DFT results

[r²SCAN+rVV10 on rev-vdW-DF2 geometries] bare (100)-oriented TiN surface, ordered monolayer of the alkyne C20H38 (R-C≡CH → RCC* + ½ H2, R = octadecyl), packing density 4.48 molecules/nm², 2 per supercell (remark: this kind of calculation missed its lab check; such changes were mostly too negative): change in work function on coating = 0.81 eV
[rev-vdW-DF2] pristine (111) facet of Ir, ordered monolayer of the thiol C12H10S (R-SH → RS* + ½ H2, R = biphenyl-4-yl), packing density 4.49 molecules/nm², 2 per supercell (remark: this kind of calculation missed its lab check; such changes were mostly too negative): change in work function on coating = -2.19 eV
[optB88-vdW on rev-vdW-DF2 geometries] bare (101̄0)-oriented GaN surface, ordered monolayer of the phosphonic acid C8H19O3P (R-PO(OH)2 → RPO3H* + H*, R = octyl, H* on a surface anion), packing density 2.43 molecules/nm², 2 per supercell (remark: this kind of calculation missed its lab check; such changes were mostly too negative; protons moved, so the layer isn't quite the equation's product): change in work function on coating (the step in the vacuum level, with no band bending) = 0.74 eV
[optB88-vdW on rev-vdW-DF2 geometries] adsorbate-free rutile-type TiO₂(110), ordered monolayer of the alcohol C10H5F17O (R-OH → RO* + H*, R = 1H,1H,2H,2H-perfluorodecyl, H* on a surface anion), packing density 2.09 molecules/nm², 2 per supercell (remark: this kind of calculation missed its lab check; sensitive to the slab's thickness; such changes were mostly too negative): change in work function on coating (the step in the vacuum level, with no band bending) = -0.73 eV
[optB88-vdW on rev-vdW-DF2 geometries] bare monoclinic ZrO2(001), ordered monolayer of the carboxylic acid C11H5F17O2 (R-COOH → RCOO* + H*, R = 1H,1H,2H,2H-perfluorodecyl, H* on a surface anion), 1.86 molecules per nm², 1 per cell (remark: this kind of calculation missed its lab check; such changes were mostly too negative; the surface may rebuild to a lower form; includes a rearrangement of the surface): change in work function on coating (the step in the vacuum level, with no band bending) = -0.50 eV
[rev-vdW-DF2] pristine (111) facet of Pt, ordered monolayer of the phosphonic acid C6H6F9O3P (R-PO(OH)2 → RPO3H* + ½ H2, R = 1H,1H,2H,2H-perfluorohexyl), packing density 3 molecules/nm², 1 per supercell (remark: this kind of calculation missed its lab check; such changes were mostly too negative): change in work function on coating = -0.15 eV
[BEEF-vdW on rev-vdW-DF2 geometries] bare Ni(111), ordered monolayer of the phosphonic acid C18H39O3P (R-PO(OH)2 → RPO3* + H2, R = octadecyl), 4.81 molecules per nm², 1 per cell (remark: this kind of calculation missed its lab check; such changes were mostly too negative): change in work function on coating = -0.98 eV
[BEEF-vdW on rev-vdW-DF2 geometries] bare (101̄0)-oriented AlN surface, ordered monolayer of the thiol C12H10S (R-SH → RS* + H*, R = biphenyl-4-yl, H* on a surface anion), packing density 3.24 molecules/nm², 1 per supercell (remark: this kind of calculation missed its lab check; such changes were mostly too negative): change in work function on coating (the step in the vacuum level, with no band bending) = -0.38 eV
[rev-vdW-DF2] pristine (111) facet of Au, ordered monolayer of the carboxylic acid C8H8O2 (R-COOH → RCOO* + ½ H2, R = benzyl), packing density 3.92 molecules/nm², 2 per supercell (remark: this kind of calculation missed its lab check; such changes were mostly too negative; without the herringbone reconstruction): change in work function on coating = -0.64 eV
[optB88-vdW on rev-vdW-DF2 geometries] clean wurtzite ZnO(101̄0) slab, ordered monolayer of the sulfonic acid C8H18O3S (R-SO3H → RSO3* + H*, R = octyl, H* on a surface anion), packing density 2.39 molecules/nm², 2 per supercell (remark: this kind of calculation missed its lab check; such changes were mostly too negative): change in work function on coating (the step in the vacuum level, with no band bending) = 0.25 eV
[BEEF-vdW on rev-vdW-DF2 geometries] Si(111), with one OH on each top Si atom, ordered monolayer of the aminosilane C22H49NSi (O-H* + R-SiMe2(NMe2) → O-SiMe2R* + HNMe2, R = octadecyl), 2.61 molecules per nm², 1 per cell (remark: this kind of calculation missed its lab check; such changes were mostly too negative): change in work function on coating (the step in the vacuum level, with no band bending) = -0.22 eV
[BEEF-vdW on rev-vdW-DF2 geometries] bare Rh(111), ordered monolayer of the carboxylic acid C5H10O2 (R-COOH → RCOO* + ½ H2, R = butyl), 4.6 molecules per nm², 2 per cell (remark: this kind of calculation missed its lab check; such changes were mostly too negative): change in work function on coating = -1.46 eV
[BEEF-vdW on rev-vdW-DF2 geometries] bare (11̄02)-oriented α-Al₂O₃ substrate, ordered monolayer of the alcohol C18H38O (R-OH → RO* + H*, R = octadecyl, H* on a surface anion), packing density 2.74 molecules/nm², 2 per supercell (remark: this kind of calculation missed its lab check; such changes were mostly too negative): change in work function on coating (the step in the vacuum level, with no band bending) = -0.54 eV
[r²SCAN+rVV10 on rev-vdW-DF2 geometries] bare tetragonal SrTiO3(001), TiO2-ended, ordered monolayer of the amine C4H11N (R-NH2 → RNH2*, R = butyl), packing density 3.3 molecules/nm², 1 per supercell (remark: this kind of calculation missed its lab check; such changes were mostly too negative): change in work function on coating (the step in the vacuum level, with no band bending) = -2.11 eV